DFT (r2SCAN) run on BaPd [P63/mmc, hexagonal] finished: V_zz at the Ba nucleus = 10.1 ×10²¹ V/m², η of the EFG at Ba = 0.00, modulus of the barium nuclear quadrupole coupling e²Qq/h = 57.8 MHz, highest pure quadrupole resonance frequency of barium = 28.9 MHz, V_zz at the Pd nucleus = -15.4 ×10²¹ V/m², η of the EFG at Pd = 0.00
r2SCAN+rVV10 run on CsRb2VSe4 [I-42m] finished: V_zz at the Se nucleus = 4.95 ×10²¹ V/m², η of the EFG at Se = 0.09
DFT (r2SCAN) run on Y3Rh7Pd2 [R-3m] finished: V_zz at the Pd nucleus = -3.98 ×10²¹ V/m², η of the EFG at Pd = 0.00, modulus of the palladium nuclear quadrupole coupling e²Qq/h = 63.5 MHz, highest pure quadrupole resonance frequency of palladium = 19.0 MHz
DFT (r2SCAN) run on NbV5Sb2 [P-4m2, tetragonal] finished: V_zz at the Nb nucleus = 3.21 ×10²¹ V/m², η of the EFG at Nb = 0.00, modulus of the niobium nuclear quadrupole coupling e²Qq/h = 24.9 MHz, highest pure quadrupole resonance frequency of niobium = 4.14 MHz, V_zz at the Sb nucleus = -3.32 ×10²¹ V/m², η of the EFG at Sb = 0.15
r2SCAN+U+rVV10 run on RbNaMnCl4 [P21/m, monoclinic] finished: V_zz at the Rb nucleus = -3.28 ×10²¹ V/m², η of the EFG at Rb = 0.14, modulus of the rubidium nuclear quadrupole coupling e²Qq/h = 10.6 MHz, highest pure quadrupole resonance frequency of rubidium = 5.31 MHz, V_zz at the Na nucleus = -0.60 ×10²¹ V/m², η of the EFG at Na = 0.17
r2SCAN+U run on Nd2NiMnO6 [P21/c, monoclinic] finished: V_zz at the Ni nucleus = -0.39 ×10²¹ V/m², η of the EFG at Ni = 0.89, modulus of the nickel nuclear quadrupole coupling e²Qq/h = 1.53 MHz, highest pure quadrupole resonance frequency of nickel = 0.858 MHz, V_zz at the Mn nucleus = 0.43 ×10²¹ V/m², η of the EFG at Mn = 0.67
DFT (r2SCAN) run on SrPbBr2F2 [P4mm, tetragonal] finished: V_zz at the Sr nucleus = 3.20 ×10²¹ V/m², η of the EFG at Sr = 0.00, modulus of the strontium nuclear quadrupole coupling e²Qq/h = 23.6 MHz, highest pure quadrupole resonance frequency of strontium = 3.94 MHz, V_zz at the Pb nucleus = 7.57 ×10²¹ V/m², η of the EFG at Pb = 0.00
DFT (r2SCAN) run on Sr3Ni2P3 [Cmcm, orthorhombic] finished: V_zz at the Ni nucleus = 4.48 ×10²¹ V/m², η of the EFG at Ni = 0.38, modulus of the nickel nuclear quadrupole coupling e²Qq/h = 17.5 MHz, highest pure quadrupole resonance frequency of nickel = 8.98 MHz
DFT (r2SCAN) run on ScMg3Ni4 [P4/mmm] finished: V_zz at the Sc nucleus = 0.43 ×10²¹ V/m², η of the EFG at Sc = 0.00, modulus of the scandium nuclear quadrupole coupling e²Qq/h = 2.27 MHz, highest pure quadrupole resonance frequency of scandium = 0.486 MHz
DFT (r2SCAN) run on La3ScAu2 [Ibam, orthorhombic] finished: V_zz at the Sc nucleus = -2.00 ×10²¹ V/m², η of the EFG at Sc = 0.28, modulus of the scandium nuclear quadrupole coupling e²Qq/h = 10.6 MHz, highest pure quadrupole resonance frequency of scandium = 2.26 MHz
DFT (r2SCAN) run on TaCuGa [I4/mmm, tetragonal] finished: V_zz at the Ta nucleus = -2.49 ×10²¹ V/m², η of the EFG at Ta = 0.00, modulus of the tantalum nuclear quadrupole coupling e²Qq/h = 191 MHz, highest pure quadrupole resonance frequency of tantalum = 40.9 MHz, V_zz at the Cu nucleus = 1.49 ×10²¹ V/m², η of the EFG at Cu = 0.70
r2SCAN+rVV10 run on CsRb(SeH)2 [Pm] finished: V_zz at the Cs nucleus = 3.22 ×10²¹ V/m², η of the EFG at Cs = 0.02, modulus of the cesium nuclear quadrupole coupling e²Qq/h = 0.267 MHz, highest pure quadrupole resonance frequency of cesium = 0.057 MHz, V_zz at the Rb nucleus = 1.42 ×10²¹ V/m², η of the EFG at Rb = 0.09